Q: What does r2SCAN+rVV10 give for C$_{24}$H$_{24}$CuN$_{6}$O$_{8}$S$_{2}$ (P$\bar{1}$, triclinic)?
A: The net magnetization is 0.0 μB per atom.

Q: What does r2SCAN+rVV10 give for Rb$_{2}$Pu$_{2}$TiSe$_{6}$ (C2/m, monoclinic)?
A: The net magnetization is 0.9 μB per atom.